Calculated properties

gas-phase electron–CH3CF2 collision process yielding the CH3CF⁺ fragment ion, a neutral F atom and 2 free electrons, parent molecule: 1,1-difluoroethyl radical
functional: r2SCAN-D4//ωB97X-D3(BJ)
remark: not checked against measurements
thermochemical threshold at 0 K: 13.57 eV